DFT results

Task: estimate the DFT-PBE result for ScYCaO4 in Imma, No. 74.
Answer: formation energy from the elements -3.36 eV/atom

Task: estimate the DFT-r2SCAN result for BaSm2O4 in Cmcm.
Answer: cell volume per atom 16.9 Å³/atom

Task: estimate the DFT-HSE06 result for TaCsB2O6 in Pmn2_1, No. 31.
Answer: formation energy from the elements -2.68 eV/atom

Q: What does r2SCAN+rVV10 give for SnAl2Te4 in P4/nbm, No. 125?
A: The total magnetic moment per atom is 0.00 μB per atom.

Task: estimate the DFT-r2SCAN result for TaAuZn in F-43m.
Answer: cell volume per atom 17.8 Å³/atom

Task: estimate the DFT-r2SCAN result for Pb2MnTeO6 in Fm-3m.
Answer: cell volume per atom 13.2 Å³/atom

Task: estimate the r2SCAN+U result for Cs3NiO2(O2)2 in P-1.
Answer: cell volume per atom 22.6 Å³/atom

Task: estimate the r2SCAN+D4 result for β-PtI2 in P21/c.
Answer: computed E_g 1.36 eV

In experiments on CoRbO2 (orthorhombic, Pbca), the density is 4.46 g/cm³ (powder, directly measured, not X-ray density).
Task: estimate the r2SCAN+U result for CoRbO2 in I-42d, No. 122.
Answer: theoretical density 4.37 g/cm³ and E_hull (compound itself excluded from the hull) 20 meV atom⁻¹

Q: What does DFT-r2SCAN give for Fe2PbBaO5 in C2, No. 5?
A: The formation energy from the elements is -1.88 eV/atom.

Q: What does DFT-r2SCAN give for TiIr2Si in P6_3/mmc, No. 194?
A: The formation energy from the elements is -0.83 eV/atom.

Task: estimate the r2SCAN+rVV10 result for K4CdBi2 in R-3m.
Answer: cell volume per atom 45.8 Å³/atom

Task: estimate the PBEsol+DMFT at 600 K with J = 0.44 eV and a fixed double counting result for Co3Si in Fm-3m (j: 0.44, double counting: fixed, kelvin: 600).
Answer: magnetic-ion character at the poorer band edge in DMFT, set to 0 if gapless or if a wide band determines the gap 0.0 %

Task: estimate the r2SCAN+U result for CrMnCoO4 in Imma, No. 74.
Answer: cell volume per atom 10.3 Å³/atom

Q: What does r2SCAN+D4 give for GaZn2SbN4 in I-4, No. 82?
A: The total magnetic moment per atom is 0.00 μB per atom.

Task: estimate the DFT-HSE06 result for InTlTeSe in Fmmm, No. 69.
Answer: computed smallest direct gap 1.03 eV